Q: What does r2SCAN+rVV10 give for a T-phase (P42/nmc) HfO$_2$ (112) film with 8 layers of metal ions and vacuum on both sides (planes indexed using lattice constants 3.6, 3.6, 5.2 Å, after adsorption of 1 NH$_3$ on each face of the 36 Å² cell) (remark: not checked against measurements; it may have no barrier to the lower form; sensitive to the arrangement of H; only metastable)?
A: The mean cation Bader charge Q$_B$ in cation layer 1 from the higher-vacuum-level side is 2.61 e, the mean cation Bader charge Q$_B$ in cation layer 2 from the higher-vacuum-level side is 2.64 e, the mean cation Bader charge Q$_B$ in cation layer 3 from the higher-vacuum-level side is 2.68 e, the mean cation Bader charge Q$_B$ in cation layer 4 from the higher-vacuum-level side is 2.66 e, the mean cation Bader charge Q$_B$ in cation layer 5 from the higher-vacuum-level side is 2.67 e and the mean cation Bader charge Q$_B$ in cation layer 6 from the higher-vacuum-level side is 2.68 e.